At the rev-vdW-DF2 level, the reaction N2H4* → NH2NH* + H* on Ir(111) precovered with 2.9 CH2CHCH2 per nm² (1.03 nm² cell) (remark: this method missed its lab check on clean surfaces' barriers; any barrier to entering the layer is left out) shows an energy of the activated complex relative to the reactant in the gas phase of -0.47 eV.
At the ωB97M-V//r2SCAN+rVV10 level, the reaction Hf* + 4 F* + 3 Ga(NMe2)3(g) → Hf vacancy + HfF(NMe2)3(g) + 3 GaF(NMe2)2(g) at a top Hf atom (originally bonded to 6 F) on HfF₄(1̄11) slab (1.78 nm² surface cell) (remark: r2SCAN+rVV10 missed its lab check on which materials etch) shows an overall energy of reaction per atom etched of 4.29 eV.
According to HISS, a single silicon vacancy near the boundary between SiO₂ and (001) Si₀.₇₅Ge₀.₂₅ epitaxially strained to Si (distance 2.2 Å into Si₀.₇₅Ge₀.₂₅ from interface 1, 1 Ge + 3 Si coordinated site, EF at VBM of Si₀.₇₅Ge₀.₂₅, elemental Si reference) (remark: one site in one model; not checked against measurements) has an E^f (q = -2) of 4.58 eV.
At the PBEsol ΔSCF on HSE06 geometries level, an O atom (bonded to 1 Al at 1.80 Å and 2 Hf at 2.08 to 2.24 Å; 2.4 Å from the defect's centre; 0.8 Å into the amorphous HfO2 from the interface) at interstitial H (charge -1; 0.2 Å into the amorphous HfO2 from the interface) in a stack of a-HfO₂/a-Al₂O₃ stack (remark: atoms' shifts narrowly missed their lab check; one small model of the interface; includes a wider rearrangement of the stack) shows an O 1s core-level shift (CLS) referenced to the same atom in the defect-free cell of -0.15 eV, an O 1s initial-state shift referenced to the same atom without the defect of -0.16 eV and an O 1s ΔBE, final-state part (with defect minus without, same atom) of 0.01 eV.
At the rev-vdW-DF2 level, the reaction Si3H8* → SiH3SiH2* + SiH3* on Si-terminated IrSi(011) (axes b < a < c) precovered with 8.9 Cl per nm² (surface cell area 1.57 nm²) (remark: not checked against measurements) shows an energy change of the surface reaction, each species adsorbed on its own of -2.19 eV.
According to B3LYP-D4/C-PCM, the first transition state in the aqueous oxidation of the Si-H bond of Si(SiH3)(OH)2-H (a cluster model of silicon) by peracetic acid with HF (3 further explicit waters, etchant at 1 mol/L, its parts already together, multistep oxidation; at this point: Si-O forms and 3 H transfers) has a length of the Si–H bond to the leaving group of 1.479 Å, a magnitude of the imaginary vibrational frequency of 443 cm-1, a r(Si–O, forming) of 1.956 Å and a ∠(incoming group···central atom–leaving group) of 89 °.
According to HSE06, a Zr-for-Hf substitution next to a vacancy on the O sublattice in HfO₂ [Pca2₁, no. 29] (charge -1, spin 1/2, on the O site with 4 Hf at a mean 2.18 Å, about C1 symmetry, nucleus: Hf with 6 O at 2.05 to 2.22 Å, 3.22 Å from the atom with the most spin) (remark: hardly checked against measurements for such a metal; the electron may be partly the host's own; the orbital term is left out, and may be large; the isotropic part lacks core polarization) has a smallest-magnitude principal value of the ¹⁷⁷Hf hyperfine tensor of -0.25 MHz, a ¹⁷⁷Hf HFC principal value Aii (second largest in magnitude) of -6.02 MHz and a largest-magnitude principal value of the ¹⁷⁷Hf hyperfine tensor of 10.1 MHz.
According to r²SCAN, an In atom (bonded to 5 O; 3.77 Å from the defect) at an O vacancy with one H 2.3 Å away (charge -1; as H on metal; the missing O was bonded to 3 In; the metals nearest to the vacant site are In at 1.3 Å, In at 2.0 Å, In at 2.5 Å, In at 3.7 Å and In at 3.8 Å) in In-Ga-O in the amorphous phase (In:Ga at. ratio 3:1) (remark: not checked against measurements; a learned potential made the glass; the structure isn't a minimum in HSE06; it may ionize in a larger cell; metals trap two of the electrons, and in HSE06 such forms are almost never as stable as charge +1; without the cell's charged background, about 0.2 eV higher per unit of positive charge; with the core hole its sign may differ) has an initial-state In 1s core-level binding energy shift relative to the In average in the defect-free film of 0.06 eV and an initial-state In 1s core-level binding energy shift relative to the same atom in the defect-free structure of 0.02 eV.
According to r²SCAN, amorphous Ru₇₀Ta₃₀ with one Ru atom replaced by Be (site-averaged) (remark: not checked against measurements; a learned potential made the glass; some hops differ from the host atom's; sites were chosen for an easy hop of the host's atom) has a binding energy to a neighboring Ru vacancy (positive = attractive) of -0.02 eV.
According to r²SCAN, a Mg-for-Si substitution next to Si on the N site in β-Si₃N₄ (N site surrounded by 3 Si atoms averaging 1.73 Å away, m_tot(q = 0) = 1 μB, m_tot(q = -1) = 0 μB, q = 0 not in its ground-state configuration) (remark: it has rearranged away from the named sites; such energies were too low in their lab check) has a vertical photoluminescence energy for electron capture at charge 0 of 1.00 eV, a vertical photoionisation energy for electron release from charge state -1 of 3.01 eV, a classical (Franck-Condon) emission energy for radiative hole capture at charge -1 of 1.97 eV and a vertical photoionisation energy for hole release from charge state 0 of 3.99 eV.
According to ωB97M-V/SMD//B3LYP-D4, the aqueous cleavage of the Si-Si bond of SiF3-SiH2CH3 (a cluster model of carbon-doped silicon) by F⁻ (associative pathway, 3 additional explicit waters, etchant concentration 1 mol/L) (remark: this method missed its lab check; the change with temperature is unreliable) has a Gibbs energy of activation at 80 °C taken as the largest increase from the reactants or any preceding minimum of 101.0 kJ mol⁻¹ and a per-bond log10 TST rate (rate in s⁻¹) for 1 M etchant at T = 80 °C of -2.1.
At the TASK level, H interstitial in the interfacial region of HfO₂ on Ga-terminated (001) GaAs (0.1 Å into the GaAs from interface 2, the lower cation-terminated (001) face of GaAs against HfO2, bonded to 1 O at charge +1, bonded to 1 Ga + 1 Hf at charge -1) (remark: one site in one model; a metastable level in HSE06; the H stays a proton, with its electrons on the stack's own atoms; the same calculation in HSE06 missed its lab check) shows a +1/0 trap level above the GaAs valence band edge of 1.13 eV and a 0/-1 trap level above the GaAs valence band edge of 0.66 eV.
At the rev-vdW-DF2 on r2SCAN+rVV10 geometries level, one Ne atom in GeSe₂ glass (most favorable site in one cell, center to nearest glass atom 3.58 Å before insertion, shortest contact after insertion 3.58 Å for Ne–Se) (remark: not checked against measurements; a learned potential made the glass) shows a solution energy E_sol (gas-phase reference, negative = bound) of -0.09 eV.
At the r²SCAN level, an In atom (neighbours O at 2.03, 2.06, 2.12, 2.23 and 2.40 Å; nearest metal In at 3.27 Å; 2.74 Å from the defect) at interstitial H (charge +1; as a hydroxyl; nearest metals In at 2.5 Å, In at 2.6 Å, In at 2.7 Å, In at 2.8 Å and In at 3.2 Å) in In-Zn-O in the amorphous phase (In:Zn at. ratio 5:1) (remark: not checked against measurements; a learned potential made the glass; without the cell's charged background, about 0.2 eV higher per unit of positive charge; with the core hole its sign may differ) shows an initial-state In 1s core-level binding energy shift relative to the In average in the defect-free film of 0.44 eV and an initial-state In 1s core-level binding energy shift relative to the same atom in the defect-free structure of 0.42 eV.
According to r2SCAN+rVV10, the removal of one surface atom as H2O(g) on HCl-covered tetragonal SrTiO₃(001), TiO₂-terminated, at 5.0 HCl per nm², starting from the bare surface (1.21 nm² surface cell) (remark: not checked against measurements; a rebuilt layer, which a real surface needn't reach; an upper bound) has a lowest-energy removal cost among the sites examined, any ligands taken off the surface of 1.40 eV.
At the r2SCAN-D4//rev-vdW-DF2 level, solid Tl(diglyme)(hfac) (molecular crystal, space group Pnma, Z = 4) (remark: the same calculation in rev-vdW-DF2 missed its lab check on differences between like compounds) shows an electronic energy change on sublimation (no vibrational terms) of 121.1 kJ mol⁻¹, a latent heat of sublimation at 298 K of 116.5 kJ mol⁻¹ and a dispersion component (D4) of the static energy of sublimation of 68.8 kJ mol⁻¹.
According to rev-vdW-DF2, solid Fe(C10H16NO)(C5H5) (C10H16NO has SMILES CC([c-]1ccc(CO)c1)N(C)C) (molecular solid, space group P212121, 4 formula units in the primitive cell) has a ρ of 1.451 g cm⁻³, a smallest unit cell dimension of 6.177 Å, a lattice constant along the cell axis of intermediate length of 10.394 Å and a longest lattice parameter of 20.473 Å.
At the r²SCAN level, N-on-O substitutional defect near the amorphous Al₂O₃/amorphous InGaZn₄O₇ heterointerface (0.0 Å into the amorphous Al2O3 from interface 1, at a site bonded to 2 Al + 2 Zn, Fermi level at the VBM of amorphous InGaZn4O7, against N2 molecules and O2 molecules) (remark: one site in one model; not converged with the cell's size; not checked against measurements) shows an E^f (q = +1) of 4.29 eV.
At the LAK on r2SCAN geometries level, an In atom (bonded to 6 O; 3.24 Å from the defect) at an O vacancy holding one H (charge -1; as H on metal; the missing O was bonded to 2 In and 2 Zn; nearest metals Zn at 1.7 Å, In at 1.9 Å, Zn at 2.2 Å, In at 2.4 Å and Zn at 3.3 Å) in amorphous 3:1:1 indium-gallium-zinc oxide (remark: such values missed their lab check, which had only other elements; a learned potential made the glass; it may ionize in a larger cell; metals trap two of the electrons, and in HSE06 such forms are almost never as stable as charge +1; the sign means little, as η is near 1) shows a C_Q (e²qQ/h) of ¹¹⁵In of -186 MHz.
According to r²SCAN, a F-for-O substitution next to a Si-for-La substitution in hexagonal La₂O₃ [P3̄m1, no. 164] (charge state +2, at the O site with 6 La neighbors at 2.73 Å) (remark: such values missed their lab check, which had only other elements) has an initial-state La 3d core-level binding-energy shift relative to the perfect crystal, averaged over 2 atoms 2.9 Å from the defect center of 0.48 eV, an initial-state La 3d core-level binding-energy shift relative to the perfect crystal, averaged over 2 atoms 3.3 Å from the defect center of 0.28 eV, an initial-state chemical shift of the lanthanum 3d binding energy for one atom 4.2 Å from the centre of the defect, referenced to the perfect lattice of 0.28 eV, an initial-state chemical shift of the lanthanum 3d binding energy for one atom 4.3 Å from the centre of the defect, referenced to the perfect lattice of 0.12 eV and an initial-state La 3d core-level binding-energy shift relative to the perfect crystal, averaged over 2 atoms 5.0 Å from the defect center of 0.38 eV.
According to HSE06, a Ni-for-B substitution in BN [F4̄3m, no. 216] (charge state +1, S = 1, approximately Cs symmetry) has a combined contribution of all boron atoms to the net spin magnetisation of 0.04 electrons, a combined contribution of all nitrogen atoms to the net spin magnetisation of 0.59 electrons and a combined contribution of all nickel atoms to the net spin magnetisation of 1.37 electrons.
According to PBEsol, the band of the O-H stretch of OH bonded to Zr (the 2nd highest in wavenumber of 3 such; one mode per cell) at the reacting site before the step Zr-O-H* + Hf(NMe2)4 → Zr-O-Hf(NMe2)3* + HNMe2 (earlier: ZrCl4 binds at O-H and loses Cl as HCl, then H2O replaces the grafted group's Cl with OH, releasing HCl (three times)) on α-cristobalite SiO2(101) with 4.9 single silanols per nm² (1.6 nm² cell) (remark: not checked against measurements) has an integrated IR absorption intensity per cell, polarised along the surface normal of 0.7 km/mol.
At the ωB97M-V/SMD//B3LYP-D4 level, the cleavage of the In–O bond by aqueous HF₂⁻ in the In(OH)₂(H₂O)-OIn(OH)₂(H₂O) cluster model of In₂O₃ (3 extra explicit H2O, [etchant] = 1 M, incoming ligand coordinates to the metal first) (remark: this method missed its lab check; includes the metal's uptake of water; the metal may hold too few waters; forms with a further bridge, which can be much lower, were left out) shows a ΔE_elec of the reactant complex vs. separated reactants of -147.8 kJ mol⁻¹ and an electronic energy of TS1 relative to separated reactants, In–F forming and In–O breaking of -119.9 kJ mol⁻¹.
According to ωB97M-V//ωB97X-D3(BJ), the gas-phase dissociative ionization e⁻ + Co(CO)(NO)(py) → Co(NO)(py) + CO⁺ + 2 e⁻ (py: pyridine) (remark: not checked against measurements; the double hybrid and the other functionals disagree; spin-contaminated) has a thermodynamic energy threshold E_thr at 0 K of 15.44 eV.
At the HSE06 level, I on Te's site in BiSbTe3 [P2/m] (an ordered alloy, on the 2n site with 1 Sb + 2 Bi neighbours at a mean 3.04 Å) (remark: a further charge may be stable; this method missed its lab check) shows an upper limit of the stable charge-state range of 1 e and a lowest stable charge state q of 0.00 e.
According to DD-PBE0 on HSE06 geometries, an Al-for-Hf substitution next to a Ti-for-Hf substitution in ZrHfO₄ [Pc, no. 7] (polar orthorhombic phase, Hf and Zr in alternate (001) planes, charge 0, spin 1/2, about C1 symmetry, nucleus: O with 1 Ti at 1.84 Å, 1 Zr at 2.26 Å and 1 Hf at 2.37 Å, 2.77 Å from the atom with the most spin) (remark: a lower, rearranged state exists) has a ¹⁷O isotropic hyperfine coupling constant of -6.64 MHz, an electron–nuclear dipolar coupling constant T for ¹⁷O (A∥ = A_iso + 2T) of -5.91 MHz, an e²qQ/h for ¹⁷O of 1.85 MHz and an integrated spin magnetization in the atom's Voronoi volume of 0.034 electrons.
According to TASK on r2SCAN+rVV10 geometries, a TaC(001)/Pca2_1-Hf₀.₅Zr₀.₅O₂(001)/TaC(001) capacitor under short-circuit boundary conditions (8-cation-layer ordered-alloy film, NaCl-type TaC coherently strained to it, single domain, atomically abrupt interfaces, cubic fluorite as the polarization reference) (remark: the same calculation in HSE06 missed its lab check; the electrode is strained by up to 5.3%) has a Schottky barrier for electrons ΦBn (P away from the contact) of 3.22 eV, a conduction-band offset from the electrode Fermi level (P toward the interface) of 1.60 eV, a p-type Schottky barrier with polarisation pointing away from the interface of 2.14 eV and a Φp (P pointing toward the interface) of 3.76 eV.
At the DD-RSH-CAM level, a Cu interstitial defect in stibnite Sb₂S₃ (remark: a lower state may be missing; a charge may not be stable; this method missed its lab check) shows an upper limit of the stable charge-state range of 2 e and a lowest stable charge state q of -3 e.
According to HISS, an O vacancy near the interface of amorphous HfO₂ on single-layer WSe₂ (a-HfO₂ side, 2.0 Å from interface 1, site with 3 Hf nearest neighbors) (remark: one site in one model; a metastable level in HSE06; the same calculation in HSE06 missed its lab check) has a (+1/0) charge transition level above the VBM of monolayer WSe₂ of 1.72 eV.
At the r2SCAN+rVV10 level, the band of the rock of CH3 bonded to N (mixed with the antisymmetric N-C stretch of CH3 bonded to N; the 2nd highest in wavenumber of 3 such; 12 modes per cell) at the reacting site after the step Hf(NMe2)4 → Hf(NMe2)3* + NMe2* on Ru(0001) with a (2×2) O adlayer at quarter-monolayer coverage in hcp hollows (cell area 1.0 nm²) (remark: not checked against measurements; the product may have lower forms) shows an integrated IR absorption intensity per cell, polarised along the surface normal of 5.9 km/mol.
At the ωB97M-V/SMD//B3LYP-D4 level, the third transition structure on the aqueous F⁻ pathway for Zr-O bond breaking in Zr(OH)₃-OZr(OH)₃ as a cluster model of ZrO₂ (1 further explicit water, etchant at 1 mol/L, a path on which the metal first binds the new group; at this point: Zr-O breaks) shows a Zr(central)–O(leaving) Wiberg index of 0.10, an IAO partial charge of the central Zr of 1.77 e and a leaving O atom charge (IAO) of -0.86 e.
According to PBEsol on r2SCAN geometries, Sn diffusion via vacancies in Mo₃Si [Pm3̄n, no. 223] (Mo-site substitutional–vacancy pair, vacancy also on the Mo site) (remark: not checked against measurements; an upper bound; activation energies built on it missed their lab check) has a migration energy along [010] of 3.53 eV, an upper bound on the migration barrier for three-dimensional diffusion of 3.75 eV and a highest saddle-point energy for solute jumps, relative to the most stable solute–vacancy pair of 1.99 eV.